DFT results

We ran r2SCAN+rVV10 on the (0001) face of rhombohedral KSiB3 (R-3m) and found that its electron work function is 2.4 eV.

When the (114) face of tetragonal V2Mo3H (I-4m2) is calculated with DFT-r2SCAN, the electron work function is 3.8 eV.